compound	space group	case	method	frequency below which heat is carried in 100 nm grains (50%) [cm-1]	frequency below which heat is carried in 100 nm grains (90%) [cm-1]
Hf$_2$N$_2$Se	P6$_3$/mmc, #194	300 K	r²SCAN	111	192
Fe$_3$TeO$_8$	P2, #3	300 K	r2SCAN+U	105	259
Ni$_3$VO$_4$(AsO$_4$)	C2/m, #12	300 K	r2SCAN+U	94	194
Sr$_4$BiPO	I4mm, #107	300 K	r2SCAN+rVV10	63	312